Simulation summary

RPBE+D3 predicts that a sheet of BiSbSeTe2 (+0.8% uniaxial strain in its plane, at right angles to a shortest lattice vector) (remark: doubtful: the k-points may have missed a band edge, or a crossing of bands) has an ionization energy of 5.22 eV.

r²SCAN predicts that a nanosheet of ordered WSe₁.₅S₀.₅ (+4.8% biaxial strain in its plane) (remark: doubtful) has an ionization energy of 5.18 eV.

HSE06@PBE predicts that a nanosheet of PtZrS₂Se₂ (+1.5% uniaxial strain along a shortest lattice vector) (remark: doubtful) has an ionization energy of 6.27 eV.

HSE06@PBE predicts that a nanosheet of SnSSe (+0.75% uniaxial strain in its plane, at right angles to a shortest lattice vector) has an ionization energy of 6.61 eV.

r²SCAN gives a sheet of SiP (+2% biaxial strain in its plane) an ionization energy of 5.95 eV.

PBE+SOC gives a nanosheet of MoSSe (-1% biaxial strain in its plane) (remark: doubtful) an ionization energy of 5.12 eV.

r²SCAN gives a nanosheet of ZrSSe an ionization energy of 6.88 eV.

WC gives a nanosheet of GaIn₂Se₃ (-1% uniaxial strain along a shortest lattice vector) an ionization energy of 5.67 eV.